Relaxed structures from a DFT study of Zr on Al's site next to a vacancy of Al in AlN (P63mc)

They can include metastable forms, forms that only their symmetry keeps from distorting, and reference structures, such as a clean host or a free molecule. Many lattices were held, and may come from another functional. Learned potentials proposed many of the starting structures, and made any amorphous part.

A supercell with the defect (78 Al, 80 N and 1 Zr atoms, charge +1, net moment 3 μB), relaxed in HSE06:
159
Lattice="-12.4285 0 0 6.2142 -5.3817 9.9579 -1.5536 13.4542 0" pbc="T T T"
Al -12.441 1.802 0.007
Al -9.363 1.871 0.017
Al -6.187 1.855 0.002
Al -10.891 4.505 0.003
Al -4.646 4.496 0.006
Al -1.559 4.478 0.003
Al -12.444 7.155 0.014
Al -9.324 7.167 0.006
Al -6.199 7.153 0.007
Al -3.103 7.172 0.007
Al -7.727 9.794 0.015
Al -4.649 9.857 0.002
Al -1.564 9.859 0.021
Al -6.156 12.55 0.006
Al -3.112 12.561 0.012
N -10.892 -0.891 1.906
N -7.768 -0.896 1.947
N -4.663 -0.899 1.897
N -1.56 -0.894 1.906
N -9.325 1.801 1.904
N -6.216 1.795 1.893
N -3.112 1.787 1.892
N -0.005 1.795 1.902
N -10.877 4.485 1.901
N -7.771 4.482 1.893
N -4.658 4.487 1.91
N -1.554 4.481 1.903
N -9.32 7.172 1.901
N -6.208 7.168 1.911
N -3.105 7.175 1.914
N -0.004 7.166 1.912
N -10.878 9.846 1.906
N -7.766 9.861 1.902
N -4.659 9.868 1.903
N -1.556 9.866 1.916
Al -10.881 0.899 2.494
Al -7.77 0.921 2.512
Al -4.663 0.899 2.49
Al -1.557 0.899 2.492
Al -9.324 3.597 2.497
Al -6.219 3.592 2.483
Al -3.104 3.579 2.479
Al 0.002 3.587 2.489
Al -10.873 6.276 2.491
Al -7.771 6.273 2.482
Al -4.653 6.279 2.495
Al -1.554 6.271 2.495
Al -9.323 8.963 2.496
Al -6.209 8.968 2.486
Al -3.108 8.971 2.496
Al -0.004 8.961 2.495
Al -10.904 11.643 2.489
Al -7.751 11.648 2.513
Al -4.659 11.662 2.494
Al -1.562 11.665 2.496
N -9.326 -1.799 4.387
N -6.212 -1.794 4.398
N -3.111 -1.783 4.389
N -0.002 -1.786 4.391
N -7.769 0.902 4.397
N -4.665 0.903 4.389
N -1.554 0.9 4.39
N 1.557 0.899 4.39
N -9.319 3.589 4.393
N -6.221 3.588 4.376
N -3.103 3.581 4.373
N 0.007 3.583 4.387
N -7.767 6.272 4.376
N -4.649 6.283 4.423
N -1.551 6.272 4.402
N 1.562 6.275 4.388
N -9.317 8.968 4.394
N -6.215 8.976 4.377
N -3.11 8.975 4.402
N 0.001 8.968 4.392
Al -4.66 4.477 4.931
Al -6.216 7.177 4.933
Al -7.774 -0.898 4.974
Al -4.664 -0.888 4.983
Al -1.554 -0.891 4.977
Al 1.556 -0.894 4.976
Al -9.324 1.796 4.984
Al -6.217 1.798 4.983
Al -3.107 1.792 4.977
Al 0.003 1.789 4.976
Al -7.768 4.484 4.977
Al -1.549 4.466 4.96
Al 1.556 4.483 4.977
Al -9.314 7.172 4.974
Al -3.098 7.18 4.971
Al 0.014 7.175 4.961
Al -7.767 9.865 4.983
Al -4.673 9.88 4.962
Al -1.545 9.877 4.963
Al 1.556 9.864 4.98
N -4.661 4.23 6.808
N -6.424 7.303 6.809
N -6.22 -3.573 6.883
N -3.128 -3.552 6.861
N 0.025 -3.557 6.862
N 3.11 -3.59 6.881
N -7.774 -0.898 6.875
N -4.671 -0.882 6.879
N -1.551 -0.896 6.88
N 1.565 -0.892 6.875
N -6.227 1.785 6.88
N -3.101 1.78 6.881
N 0.008 1.78 6.877
N 3.108 1.793 6.882
N -1.536 4.448 6.861
N -7.774 4.48 6.882
N 1.557 4.481 6.881
N -9.32 7.175 6.874
N 0.036 7.179 6.86
N -2.879 7.31 6.895
Al -1.439 6.204 7.438
Al -3.112 9.111 7.438
Al -6.222 -1.779 7.469
Al -3.119 -1.756 7.465
Al 0.015 -1.764 7.465
Al 3.108 -1.797 7.467
Al -7.777 0.887 7.472
Al -4.667 0.907 7.472
Al -1.544 0.893 7.47
Al 1.563 0.894 7.47
Al -6.269 3.561 7.506
Al -3.056 3.557 7.498
Al 0.024 3.56 7.468
Al 3.103 3.578 7.475
Al -7.807 6.245 7.503
Al 1.575 6.271 7.468
Al -6.214 9.032 7.5
Al 0.005 8.971 7.458
Al 3.11 8.969 7.468
N -1.573 -4.296 9.319
N -1.407 6.171 9.318
N -4.659 -4.475 9.384
N 1.539 -4.494 9.364
N 4.658 -4.487 9.368
N -6.218 -1.79 9.37
N 0.014 -1.756 9.366
N 3.105 -1.801 9.371
N -3.126 -1.748 9.363
N -4.669 0.91 9.372
N -1.551 0.905 9.371
N 1.567 0.894 9.372
N 4.653 0.884 9.373
N -6.248 3.554 9.385
N -3.1 3.588 9.381
N 0.028 3.551 9.369
N 3.11 3.58 9.374
N -4.801 6.197 9.417
N -7.804 6.266 9.382
N 1.579 6.269 9.365
Zr -3.138 7.16 9.808
Al 3.106 -3.591 9.953
Al -1.556 -0.884 9.954
Al -4.7 4.435 9.956
Al -6.271 7.169 9.957

A supercell with the defect (78 Al, 80 N and 1 Zr atoms, charge +1, net moment 1 μB), relaxed in HSE06:
159
Lattice="-12.4285 0 0 6.2142 -5.3817 9.9579 -1.5536 13.4542 0" pbc="T T T"
Al -12.44 1.802 0.006
Al -9.362 1.871 0.017
Al -6.187 1.855 0.001
Al -10.891 4.506 0.003
Al -4.645 4.497 0.005
Al -1.558 4.479 0.002
Al -12.443 7.157 0.013
Al -9.323 7.168 0.006
Al -6.198 7.154 0.006
Al -3.102 7.173 0.006
Al -10.912 9.821 0.001
Al -7.727 9.795 0.015
Al -4.648 9.858 0.001
Al -1.562 9.861 0.021
Al -12.48 12.549 0.002
Al -6.155 12.551 0.005
Al -3.11 12.562 0.012
N -10.893 -0.889 1.909
N -4.662 -0.898 1.897
N -1.559 -0.893 1.906
N -9.324 1.801 1.905
N -6.216 1.796 1.892
N -3.111 1.788 1.892
N -0.004 1.796 1.901
N -10.877 4.486 1.9
N -7.771 4.482 1.892
N -4.658 4.487 1.909
N -1.553 4.481 1.901
N -9.32 7.173 1.9
N -6.208 7.169 1.911
N -3.104 7.176 1.913
N -0.003 7.167 1.911
N -10.878 9.845 1.91
N -7.766 9.863 1.902
N -4.658 9.869 1.901
N -1.555 9.868 1.916
N -7.766 -0.895 1.954
Al -10.881 0.9 2.494
Al -7.769 0.922 2.514
Al -4.662 0.899 2.49
Al -1.556 0.9 2.492
Al -9.324 3.598 2.496
Al -6.219 3.593 2.481
Al -3.103 3.579 2.478
Al 0.002 3.587 2.488
Al -10.872 6.277 2.49
Al -7.77 6.274 2.48
Al -4.652 6.279 2.493
Al -1.552 6.271 2.493
Al -9.323 8.963 2.496
Al -6.209 8.969 2.484
Al -3.107 8.973 2.494
Al -0.003 8.961 2.495
Al -10.903 11.644 2.488
Al -7.75 11.649 2.514
Al -4.658 11.664 2.493
Al -1.562 11.666 2.497
N -9.326 -1.798 4.388
N -6.211 -1.794 4.399
N -3.11 -1.782 4.389
N -0.002 -1.785 4.391
N -7.768 0.904 4.398
N -4.665 0.904 4.388
N -1.554 0.901 4.39
N 1.557 0.9 4.391
N -9.319 3.59 4.393
N -6.221 3.589 4.375
N -3.102 3.582 4.372
N 0.008 3.584 4.387
N -7.767 6.272 4.374
N -4.649 6.284 4.422
N -1.55 6.273 4.399
N 1.562 6.276 4.387
N -9.316 8.969 4.394
N -6.214 8.977 4.375
N -3.11 8.977 4.4
N 0.001 8.969 4.392
Al -4.659 4.477 4.927
Al -6.217 7.179 4.927
Al -7.773 -0.897 4.973
Al -4.663 -0.887 4.982
Al -1.554 -0.89 4.977
Al 1.556 -0.893 4.975
Al -9.323 1.797 4.984
Al -6.216 1.799 4.982
Al -3.107 1.793 4.976
Al 0.004 1.79 4.976
Al -7.767 4.485 4.976
Al -1.549 4.467 4.958
Al 1.557 4.484 4.976
Al -9.314 7.173 4.973
Al -3.096 7.182 4.965
Al 0.014 7.176 4.96
Al -7.766 9.866 4.983
Al -4.672 9.881 4.961
Al -1.544 9.878 4.963
Al 1.557 9.865 4.979
N -4.661 4.23 6.805
N -6.427 7.306 6.803
N -6.219 -3.573 6.882
N -3.128 -3.552 6.86
N 0.025 -3.556 6.861
N 3.111 -3.59 6.88
N -7.773 -0.898 6.874
N -4.671 -0.881 6.878
N -1.551 -0.895 6.879
N 1.565 -0.891 6.874
N -6.226 1.786 6.88
N -3.1 1.782 6.88
N 0.009 1.781 6.876
N 3.109 1.794 6.882
N -1.536 4.449 6.86
N -7.773 4.481 6.881
N 1.558 4.482 6.88
N -9.319 7.176 6.873
N 0.036 7.18 6.859
N -2.875 7.313 6.888
Al -1.438 6.205 7.438
Al -3.111 9.113 7.439
Al -6.222 -1.778 7.468
Al -3.118 -1.756 7.465
Al 0.016 -1.763 7.465
Al 3.109 -1.796 7.466
Al -7.776 0.888 7.471
Al -4.667 0.908 7.472
Al -1.544 0.894 7.469
Al 1.563 0.895 7.47
Al -6.269 3.561 7.506
Al -3.056 3.558 7.498
Al 0.025 3.561 7.467
Al 3.104 3.579 7.474
Al -7.807 6.245 7.503
Al 1.576 6.272 7.467
Al -6.213 9.034 7.5
Al 0.006 8.973 7.458
Al 3.11 8.97 7.467
N -1.573 -4.295 9.318
N -1.406 6.171 9.317
N -4.658 -4.475 9.383
N 1.539 -4.493 9.363
N 4.659 -4.486 9.368
N -6.217 -1.79 9.369
N 0.015 -1.755 9.365
N 3.106 -1.8 9.37
N -3.126 -1.747 9.362
N -4.668 0.911 9.371
N -1.55 0.906 9.37
N 1.567 0.895 9.371
N 4.654 0.885 9.372
N -6.246 3.556 9.384
N -3.1 3.589 9.381
N 0.029 3.552 9.368
N 3.111 3.581 9.374
N -4.795 6.2 9.428
N -7.801 6.268 9.381
N 1.58 6.271 9.364
Zr -3.139 7.16 9.815
Al 3.107 -3.591 9.952
Al -1.556 -0.884 9.953
